First-principles data

## Pt5 on θ-TaN(0001) terminated by a full NH layer in place of the next N, adsorption only, no surface reaction
r2SCAN+rVV10 results
remark: this method missed its lab check; a lower flat form between the capping groups may have been missed; a larger cell may hold a lower, longer shape; rests on an intact structure that is metastable against reacting with the surface; the program warned about an electronic state; the slab's magnetism may be an artefact; an idealized termination
energy of the heaped or upright form less the flat-lying form: -1.45 eV

## one Au interstitial in carbon-doped oxide (SiCOH) with one in four bridges being CH2, ground-state site in each structural model, averaged over models
DFT (r2SCAN) results
remark: not checked against measurements; the glass is a bond-switching model; inside a band
transition level above valence band (+3/+1): -0.45 eV

## rearranged amorphous SiO2 with F, one impact of a neutral 25 eV Ar atom, incident along the normal, aimed at a point 0.1 Å from the highest atom, which is F, on a line that passes 0.10 Å from F 0.8 Å above the top and 1.02 Å from Si 0.4 Å below the top, slab at 0 K
r2SCAN+rVV10 on r2SCAN geometries results
remark: not checked against measurements; a longer run might end differently; the slab is thin for this impact; one trajectory, not a mean; a learned potential made the glass
lasting energy change (of the relaxed slab and whatever left it, at rest, over the untouched slab and the free projectile): 4.62 eV

## ZrO2:La (Pca2₁, 6.25% cation-site substitution, 1.56% of O sites vacant for charge balance), (111)-oriented film at +2% epitaxial strain, biaxial, one Zr30La2O63 special quasirandom structure, uniform switching through the Pbcm phase, oxygen ions passing through the cation planes
r2SCAN+rVV10 results
remark: not checked against measurements
switching barrier: 135.1 meV per formula unit
energy of the reversed state relative to the start, with the dopants left in place: 0.3 meV per formula unit
spontaneous polarization (half the charge switched along c): 69.7 μC/cm²
spontaneous polarization (normal to the film): 39.6 μC/cm²

## Hf on Ru's site in amorphous Ru80P20, mean over sites
RPBE on r2SCAN geometries results
remark: not checked against measurements; a learned potential made the glass
substitution energy (against bulk Hf and bulk Ru): -1.56 eV

## Co (P6_3/mmc, hexagonal), S(i) defect, ferromagnetic, p(S2) = 1 bar, assuming no compound formation
RPBE results
remark: not checked against measurements
log10 of the solubility in S atoms per host atom (100 °C): -32.0
log10 of the solubility in S atoms per host atom (400 °C): -19.7
log10 of the solubility in S atoms per host atom (800 °C): -13.9

## In_Si point defect close to the interface of amorphous SiO2 on amorphous InGaZnO4, 2.1 Å deep in the a-SiO2 layer measured from interface 2, bonded to 4 O
hybrid DFT (HSE06) results
remark: one site in one model; includes a wider rearrangement of the stack; involves a charge at which the stack's own anions bond to each other; not converged with the cell's size; this method missed its lab check
effective correlation energy U (charge 0): -0.64 eV

## HF/H3O⁺-mediated Hf–O bond cleavage in Hf(OH)3–OAl(OH)2(H2O) in water, a cluster model of doped or mixed HfO2, with 3 extra waters treated explicitly, 1 mol L⁻¹ preassembled etchant, metal first coordinates the incoming group
ωB97M-V/SMD//B3LYP-D4 results
remark: this method missed its lab check; includes the metal's uptake of water; the metal may hold too few waters; forms with a further bridge, which can be much lower, were left out
Gibbs energy of the reactant complex relative to the separated reactants (25 °C): -127.9 kJ/mol
Gibbs energy of the first transition state relative to the separated reactants (Hf-F forms, 25 °C): -81.8 kJ/mol

## SiF3I adsorbed on the Si-terminated HfSi(210) surface (b < c < a)
optB88-vdW//rev-vdW-DF2 results
remark: the same calculation in rev-vdW-DF2 missed its lab check on binding energies
harmonic free energy of adsorption at 10 Pa (200 °C): 0.45 eV
harmonic free energy of adsorption at 10 Pa (300 °C): 0.69 eV
harmonic free energy of adsorption at 10 Pa (400 °C): 0.93 eV

## monoclinic ZrO2, Fe(Zr) defect, overall spin moment 5 μB when the defect charge is -1, 4 μB when it is -2
HISS results
remark: the host also self-traps holes; such values missed their lab check
vertical emission energy if radiative (hole capture at charge -2): 2.66 eV
vertical photoionization energy (hole release from charge -1): 4.75 eV

## a single F adatom on Ag(110)
r2SCAN+rVV10 results
remark: this method missed its lab check on barriers
hopping diffusion barrier in the easiest direction: 0.035 eV

## the aqueous cleavage of the Si-N bond of SiF3-NHSiH3 (a cluster model of silicon nitride) by acid hydrolysis with H3O⁺, 2 further explicit waters, etchant at 1 mol/L, associative path
ωB97M-V/SMD//B3LYP-D4 results
remark: this method missed its lab check
Gibbs energy of the reactant complex relative to the separated reactants (25 °C): 34.2 kJ/mol
Gibbs energy of the first transition state relative to the separated reactants (Si-O forms, 25 °C): 53.5 kJ/mol
Gibbs energy of the first intermediate relative to the separated reactants (adduct, 25 °C): 49.0 kJ/mol
Gibbs energy of the second transition state relative to the separated reactants (H transfer, 25 °C): 49.4 kJ/mol
Gibbs energy of the second intermediate relative to the separated reactants (adduct, 25 °C): 7.1 kJ/mol
Gibbs energy of the third transition state relative to the separated reactants (Si-O forms, 25 °C): 22.7 kJ/mol

## the fourth intermediate in the aqueous cleavage of the Si-Ge bond of SiF3-Ge(GeH3)3 (a cluster model of SiGe) by F⁻, 3 further explicit waters, etchant at 1 mol/L, associative path; at this point: with the bond broken and a new group on the center
ωB97M-V/SMD//B3LYP-D4 results
intrinsic atomic orbital charge on the central Si: 2.06 e
intrinsic atomic orbital charge on the leaving Ge: -0.43 e
Si-O Wiberg bond order (new bond): 0.67

## AlN, B(Al)-Sc(Al) complex, charge +1, spin 1/2, about Cs symmetry, nucleus: Sc with 4 N at 2.03 to 2.12 Å, part of the defect, 3.01 Å from the atom with the most spin
DD-PBE0 on HSE06 geometries results
remark: not checked against measurements
quadrupole coupling eQVzz/h of ⁴⁵Sc: -11.6 MHz

## MgSiO3 in the amorphous state, reaction Mg-O + H2 → Mg-H + H-O of one molecule with one Mg-O bond, one typical reaction site, bond length 2.03 Å, first shell of the attacked Mg: 5 O, of the leaving O: 1 Si and 2 Mg at 121° and 124° to the bond
r2SCAN+rVV10 results
remark: not checked against measurements; a learned potential made the glass; the search is unsure in glasses with a metal
energy of the molecule beside the bond before it reacts (relative to the free gas and the empty glass): 0.31 eV

## rutile GeO2 (P42/mnm), Zn on Ge's site, charge -1, spin 1/2, about D2h symmetry, nucleus: Ge with 6 O at 1.87 to 1.91 Å, 5.74 Å from the atom with the most spin, mean of 2 alike
PBEsol on HSE06 geometries results
remark: not a gapped ground state in this method
quadrupole coupling eQVzz/h of ⁷³Ge: 16.7 MHz
net spin on the atom (in its Voronoi cell): 0.000 electrons